Compound  Space group  Case  Functional  Result
orthorhombic Ag12 Sb1 Sn3  Pmm2, no. 25  -3% uniaxial strain along [100]  r2SCAN  longest distance from Ag to its first shell of neighbours 3.168 Å; mean transverse strain 1.223 %
Co3Ag  Pmmm  +1.5% biaxial strain in the (001) plane  PBEsol  longest distance from Ag to its first shell of neighbours 2.665 Å; strain normal to the (001) plane -1.545 %
AgIn  C2/m  -3.6% biaxial strain in the (001) plane  r2SCAN  longest distance from Ag to its first shell of neighbours 3.436 Å; strain normal to the (001) plane 2.718 %
monoclinic Ag1 Al6 Au1 Hf4  C2/m, no. 12  -2% biaxial strain in the (001) plane  PBEsol  longest distance from Ag to its first shell of neighbours 2.610 Å; strain normal to the (001) plane 1.302 %
monoclinic Ag1 F4 Li1  P21/c, no. 14  +1.5% uniaxial strain along [100]  PBEsol  longest distance from Ag to its first shell of neighbours 1.929 Å; mean transverse strain -0.463 %
orthorhombic Ag1 Cu3 In2  Amm2, no. 38  -1.2% biaxial strain in the (001) plane  PBEsol  longest distance from Ag to its first shell of neighbours 3.218 Å; strain normal to the (001) plane 1.610 %
orthorhombic Ag6 Sn1 Zn1  Pmm2, no. 25  -  PBEsol  longest distance from Ag to its first shell of neighbours 3.014 Å
orthorhombic Ag3 Bi2 Cu3  Pmm2, no. 25  -  PBE  longest distance from Ag to its first shell of neighbours 3.330 Å
Ag2HfMoF12  Cmmm  at 3 GPa  rev-vdW-DF2  longest distance from Ag to its first shell of neighbours 2.239 Å; change in volume -11.53 %
Ag3Cu3Sn2  Pmm2  -  PBEsol  longest distance from Ag to its first shell of neighbours 3.020 Å